CuAu-ordered Ga2AsP [P-4m2] by RPBE -> V/N 23 Å³ per atom
hexagonal scandium aluminum phosphide Sc2AlP3 [P-6m2], on the lattice of Sc2AlAs3 by PBE -> D(E) averaged from about 0.2 eV below to about 0.2 eV above EF 0.181 states/eV per atom
CoAl2B6 [R-3m] by MACE-MPA-0 (machine-learned potential) (remark: not the ground state) -> frequency of the lowest Γ-point optical mode (negative values denote imaginary frequencies) -76.65 cm-1
Sb2SSeTe, sheet, +4.5% biaxial strain in its plane by r2SCAN+D3(BJ) (remark: doubtful) -> valence band maximum below the vacuum level 5.4 eV
CaZn2N2 [P2/m], on the lattice of SrZn2N2 by LDA (remark: doubtful: the average over energy may be far from the value at the Fermi level itself, and can even change the other way) -> D(E) averaged from about 0.2 eV below to about 0.2 eV above EF 0.163 states/eV per atom
Li6CS [P-6m2] by PBE -> density ρ 1.450 g/cm3, mean NN distance 2.161 Å, unit cell dimension a 3.972 Å, lattice parameter c 7.184 Å, mean S-site bond distance (CN = 11) 2.590 Å
trigonal tantalum niobium nitride Ta3Nb5N8 [P3m1], -1.5% biaxial strain in the (0001) plane by PBEsol -> D(E) averaged from about 0.4 eV below to about 0.4 eV above EF 0.096 states/eV per atom, strain energy per atom 12.53 meV/atom, average in-plane stress (σxx + σyy)/2 (tensile > 0) -12.60 GPa
monoclinic zirconium tin oxide ZrSnO4 [C2], +1.5% biaxial strain in the (001) plane, other dimensions held by LAK (remark: doubtful: a control may not isolate what it is meant to, or may not be quite as described) -> computed band gap Eg 3.2 eV
monoclinic tantalum niobium nitride TaNb2N3 [P2_1/m], +1% uniaxial strain along [001] by r2SCAN -> unit cell dimension a 5.451 Å, lattice parameter b 3.065 Å, lattice parameter c 7.734 Å, density ρ 10.52 g/cm3, mean NN distance 2.189 Å, shortest N–neighbor distance in the first coordination shell 2.169 Å
ZnCdSn2O6 [Cm], -2.25% uniaxial strain along [001] by PBE -> average electron effective mass 0.20 m_e
half-Heusler MgNiBi [F-43m], at 3 GPa by CHGNet 0.3.0 (machine-learned potential) -> V/N 20 Å³ per atom
rhombohedral lead calcium fluoride PbCaF4 [R-3m] by PET-MAD-S 1.6+D3(BJ) (machine-learned potential) -> modulus of rigidity (Hill average) 29.99 GPa, Hill-averaged Young's modulus 79.90 GPa, elastic stiffness constant C11 114.3 GPa, elastic stiffness constant C12 60.67 GPa, elastic stiffness constant C13 60.25 GPa, elastic stiffness constant C33 123.0 GPa
Ti2TaCo3 [Cm], -0.8% uniaxial strain along [001] by r2SCAN -> V/N 13 Å³ per atom
GeS, two-dimensional structure by LDA -> valence band maximum below the vacuum level 4.8 eV
rhombohedral cadmium manganese sulfide Cd4MnS5 [R3m], -3% biaxial strain in the (0001) plane by r2SCAN -> net magnetization 0.5 μB per atom
Pb4SSe3 [I4/mmm], +2.25% uniaxial strain along [001], other dimensions held by GFN1-xTB (tight binding) -> strain energy per atom 10.85 meV/atom, applied uniaxial stress (σ > 0 for tension) 5.826 GPa